DFT results

At the MACE-MPA-0 (machine-learned potential) level, CaCd3O4 (Pmmm) shows a bulk modulus of 112 GPa.
At the PBEsol+D3(BJ) level, BaLi2O4Ti (I-42m) shows a formation energy of -2.77 eV/atom.